Calculated properties

Within DFT-PBEsol, tetragonal B3N2P (I-4m2, #119) (under biaxial strain of -0.75% in the (110) plane) is found to have a strain energy per atom of 1.762 meV/atom and an average in-plane stress (tensile positive) of -4.877 GPa. monoclinic Cs4Rb2OTe2 (C2/m, #12) was studied in r²SCAN+D3(BJ)-ATM, where its atomic volume equals 40.2 Å³/atom. Within DFT-HSE06, monoclinic Ag2SiSe3 (C2/c, #15) is found to have a formation enthalpy of -0.26 eV atom⁻¹. Within r²SCAN+D3(BJ), TeP2O6F2 (P-3) is found to have a lowest optical phonon frequency at Γ (imaginary shown as negative) of -29.76 cm^-1. La10CuAu (I4/mmm) was studied in DFT-HSE06, where its density of states N(E) averaged over approximately EF ± 0.4 eV equals 1.232 states/eV per atom, its highest Γ-point phonon frequency of the simulation cell equals 97.09 cm^-1 and its energy of mixing ΔE_mix (reference states: La5Au and La5Cu, both in space group P4/mmm) equals 0.744 meV/atom. monoclinic ordered K2PdTe0.5Se1.5 (Cm, #8) was studied in DFT-r2SCAN, where its harmonic average of the effective mass of holes over crystal directions equals 1.788 m₀, its highest Γ-point phonon frequency of the simulation cell equals 221.1 cm^-1 and its energy of mixing ΔE_mix (reference states: K2PdSe2 and K2PdTe2, both in space group Immm) equals 10.75 meV/atom. Within PET-OMat-S (machine-learned potential), monoclinic ordered HgS0.25Te0.75 (Cm, #8) is found to have an isotropic shear modulus μ (Hill approximation) of 13.09 GPa, a Young's modulus E in the Hill approximation of 35.08 GPa, a Poisson's ratio from the Hill-averaged bulk and shear moduli of 0.340, a polycrystalline longitudinal sound velocity of 2.703 km s⁻¹, a speed of sound (shear waves, polycrystal) of 1.332 km s⁻¹ and an elastic Debye temperature θD of 137.1 K. Within GFN1-xTB (tight binding), In4P3Sb (I-42m) is found to have an isotropic shear modulus μ (Hill approximation) of 18.36 GPa, a Young's modulus E in the Hill approximation of 50.20 GPa, a C11 of 80.52 GPa, a C12 of 54.56 GPa, a C13 of 54.61 GPa and a C33 of 78.57 GPa. pyrochlore Lu2V2O7 (-2.4% axial strain in the [110] direction) was studied in MACE-MPA-0 (machine-learned potential), where its lowest optical phonon frequency at Γ (imaginary shown as negative) equals 41.36 cm^-1. Within DFT-HSE06, tetragonal LaRh2SiAs (I4mm, #107) is found to have a density of states N(E) averaged over approximately EF ± 0.2 eV of 0.410 states/eV per atom. Within PBEsol+SOC, tetragonal scandium palladium silicide (ScPd5Si) (P4/mmm, #123) is found to have a density of states N(E) averaged over approximately EF ± 0.2 eV of 0.181 states/eV per atom. Nb2Os (P-3m1) was studied in DFT-r2SCAN, where its density equals 12.63 g/cc, its avg. NN distance rNN equals 2.764 Å, its lattice parameter along the a axis equals 4.537 Å, its unit-cell parameter c equals 5.548 Å and its average nearest-neighbor distance at the 8-coordinate Os site equals 2.776 Å.